[r2SCAN meta-GGA] Al₆PAs₃Sb₂ (P3m1, trigonal), neutral Sb monovacancy (VSb) (site 1 of 2), 48-atom cell (remark: doubtful): total spin magnetic moment of the cell = 1 Bohr magnetons
[r2SCAN meta-GGA] Cr2CoGaO6 (R3), Ge substituting for Co, 1 in 4 (remark: doubtful: the cells may be in different spin or electronic states, so their differences needn't come from the stated change): total spin magnetic moment of the cell = 31 Bohr magnetons, maximum atom-resolved spin moment = 2.525 Bohr magnetons
[DFT (PBEsol)] YTlGeBr6 (P312), neutral Br vacancy, 27-atom cell: total spin magnetic moment of the cell = 1 Bohr magnetons, maximum atom-resolved spin moment = 0.331 Bohr magnetons
[rVV10] SrBi₂O₄ (R3̄m, rhombohedral), Sn at the Bi position (SnBi), 1 in 8 (remark: doubtful: the moment doesn't fit the electron count, so bands are partly filled on this k-mesh): total spin magnetic moment of the cell = 0.556 Bohr magnetons, maximum atom-resolved spin moment = 0.025 Bohr magnetons
[DFT (PBEsol)] In₄AlN₅ (Cm, monoclinic), neutral In monovacancy (VIn) (site 2 of 4), 30-atom cell: total spin magnetic moment of the cell = 3 Bohr magnetons, maximum atom-resolved spin moment = 0.549 Bohr magnetons
[r2SCAN+rVV10] Sr3Mn2O7 (I4/mmm), neutral O vacancy (site 2 of 3), 48-atom cell (remark: not the ground state): total spin magnetic moment of the cell = 26 Bohr magnetons, maximum atom-resolved spin moment = 3.108 Bohr magnetons
[HSE06 hybrid DFT] Ba₆Os₂N₆O (R3̄, rhombohedral), neutral Os monovacancy (VOs), 30-atom cell: total spin magnetic moment of the cell = 2 Bohr magnetons, maximum atom-resolved spin moment = 0.530 Bohr magnetons
[DFT (PBEsol)] FrRbMnF5 (Pmmm), Ge substituting for Mn, 1 in 4 (remark: doubtful: the moment doesn't fit the electron count, so bands are partly filled on this k-mesh): total spin magnetic moment of the cell = 4.265 Bohr magnetons, maximum atom-resolved spin moment = 3.750 Bohr magnetons
[r2SCAN meta-GGA] Al3BP3As (Pmm2), Si substituting for P (next to 2 Al and 2 B), 1 in 12: total spin magnetic moment of the cell = 1 Bohr magnetons, maximum atom-resolved spin moment = 0.189 Bohr magnetons
[DFT (PBEsol)] Sr₂InSbO₆ (C2/m, monoclinic), N at the O position (NO) (3-fold site), 1 in 18: total spin magnetic moment of the cell = 1 Bohr magnetons, maximum atom-resolved spin moment = 0.659 Bohr magnetons
[r2SCAN meta-GGA] Rb₂AuCl (R3̄m, rhombohedral), neutral Cl monovacancy (VCl), 28-atom cell (remark: doubtful: the moment doesn't fit the electron count, so bands are partly filled on this k-mesh): total spin magnetic moment of the cell = 0.750 Bohr magnetons, maximum atom-resolved spin moment = 0.014 Bohr magnetons
[DFT (PBEsol)] MgVO₃ (Cmcm, orthorhombic), Mo at the Mg position (Mo_Mg), 16.7% Mo: total spin magnetic moment of the cell = 8.001 Bohr magnetons, maximum atom-resolved spin moment = 1.576 Bohr magnetons
[r2SCAN+rVV10] wurtz-stannite Cu₂MnSiSe₄, Ga at the Si position (GaSi), 1 in 4: total spin magnetic moment of the cell = 19 Bohr magnetons, maximum atom-resolved spin moment = 4.361 Bohr magnetons
[r2SCAN meta-GGA] SiO₂ (Ama2, orthorhombic), P at the O position (PO) (site 3 of 3), 1 in 24: total spin magnetic moment of the cell = 1 Bohr magnetons, maximum atom-resolved spin moment = 0.444 Bohr magnetons
[r2SCAN meta-GGA] Na₂ZnGe₂Se₆ (Fmmm, orthorhombic), As at the Se position (AsSe) (2-fold site), 1 in 24: total spin magnetic moment of the cell = 1 Bohr magnetons, maximum atom-resolved spin moment = 0.428 Bohr magnetons
[DFT (PBEsol)] MgZn₂S₃ (P6₃mc, hexagonal), neutral Zn monovacancy (VZn) (site 2 of 2), 36-atom cell (remark: doubtful: the moment doesn't fit the electron count, so bands are partly filled on this k-mesh): total spin magnetic moment of the cell = 0.947 Bohr magnetons, maximum atom-resolved spin moment = 0.245 Bohr magnetons